Calculated properties

Formula, Symmetry, Case, Functional, Result
tetragonal Sr5Sn2Bi, I4/mcm, (102) slab, r2SCAN, surface energy 0.6 J/m2
L10 TiGa, -, -, LDA, shear modulus 80 GPa; Young's modulus 202 GPa
Pd4GeSi, Pnma, (114) surface, r2SCAN, adsorption energy of H by r2SCAN -0.46 eV; adsorption energy of S by r2SCAN -1.289 eV; adsorption energy of H less that of S by r2SCAN 0.83 eV
rhombohedral Zr6Ti12O, R-3m, -, r2SCAN, bulk modulus 111 GPa